DFT results

transition-state theory on optB88-vdW//r2SCAN+rVV10 gives the reaction O-H* + Ru(EtCp)2 → O-Ru(EtCp)* + EtCpH (Ru(EtCp)2 = bis(ethylcyclopentadienyl)ruthenium) at a full inhibitor layer of 1,2,4-triazole (bound by triazole + OH* → C2H2N3* + H2O; 3.4 per nm²), less one molecule per cell, on amorphous SiO$_2$ with 4.1 OH/nm² (1.45 nm² slab cell, gas phase at 10 Pa) (remark: not checked against measurements; one patch of a glass that a learned potential made; the slab has a lower form; with estimated vibrations) a log10(net TOF / s⁻¹) at 150 °C, without competing reactions of -15.3, a log10(net TOF / s⁻¹) at 250 °C, without competing reactions of -12.4 and a log10(net TOF / s⁻¹) at 350 °C, without competing reactions of -10.8.